| compound | space group | case | method | remark | result |
|---|---|---|---|---|---|
| rhombohedral Zn4AgAu2 | No. 166 | (10-11) face, thickness t = 7.4 Å | r²SCAN+SOC | doubtful: it includes the strain energy of another functional's geometry | surface energy γ 1.06 J/m^2 |
| trigonal NbTaN2 | No. 156 | - | HLE17 | - | mean density of states in a window of roughly ±0.4 eV centred on EF 0.215 states/eV per atom |
| monoclinic TiScLa2O6 | No. 14 | - | PBEsol | - | lowest zone-center optical phonon frequency (negative if imaginary) 84.79 cm⁻¹ |
| trigonal AlIrBaO6 | No. 149 | (11-20) face, thickness t = 5.1 Å | HSEsol | - | EA 4.84 eV |
| rhombohedral Al2CuNi2 | No. 160 | - | LDA | - | mean density of states in a window of roughly ±0.2 eV centred on EF 0.476 states/eV per atom |
| triclinic Ag2Au4Pd5 | No. 2 | - | SG4 | - | mean density of states in a window of roughly ±0.4 eV centred on EF 0.730 states/eV per atom |
| rhombohedral BiLi2CsBr6 | No. 148 | Pd dopant on a Li site, 1 in every 6 substituted | DD-r²SCANH | doubtful | calculated widest gap in the density of states around EF 4.361 eV |
| tetragonal InNb8 | No. 139 | (1 1 0) face, thickness t = 6.9 Å | HSE06 | - | mean density of states in a window of roughly ±0.2 eV centred on EF 1.099 states/eV per atom |
| orthorhombic Ag2SrGeS4 | No. 23 | Cu dopant on an Ag site, 1 in every 8 substituted | PET-OMAD-S+D3(BJ) (machine-learned potential) | - | ΔE_sub -0.12 eV |
| cubic K2FrAs | No. 225 | (1 1 0) face, thickness t = 11.7 Å | HISS | doubtful: it includes the strain energy of another functional's geometry | surface energy γ 0.24 J/m^2 |
| rhombohedral NiInF6 | No. 148 | (10-10) face, thickness t = 7.3 Å | HSE06 | - | net magnetic moment μ 0.23 Bohr magnetons per atom |
| orthorhombic Ta2Ti3ZrGe4 | No. 38 | - | PBEsol | - | formation energy per atom -0.69 eV/atom |
| Ag4Zn | C2/m | - | vdW-DF3-opt2 | - | mean density of states in a window of roughly ±0.2 eV centred on EF 0.272 states/eV per atom |
| tetragonal Al2Ga5PAs6 | No. 119 | - | PBEsol | - | calculated widest gap in the density of states around EF 0.828 eV; calculated energy of the lowest unoccupied state relative to the highest occupied state 0.828 eV |
| tetragonal AgZrMg | No. 129 | (1 0 1) face, thickness t = 12.6 Å | HSE06 | - | mean density of states in a window of roughly ±0.2 eV centred on EF 0.422 states/eV per atom |
| tetragonal In6Pt | No. 123 | - | r2SCAN | - | a 4.553 Å; c 8.274 Å |